Calculated properties

Within r2SCAN+rVV10, the reaction Ru(tmm)(CO)3 → C7H5O3Ru* + H* (by C-H scission; Ru(tmm)(CO)3 = tricarbonyl(trimethylenemethane)ruthenium) at a full inhibitor layer of 1,2,4-triazole (bound by triazole → C2H3N3*; 3.8 per nm²) on clean Ru(0001) surface (1.57 nm² surface unit cell) is found to have a dTS(C–H), reacting atoms of 1.50 angstrom, a dTS(H–Ru), reacting atoms of 1.93 angstrom and a dTS(C–Ru), reacting atoms of 2.12 angstrom.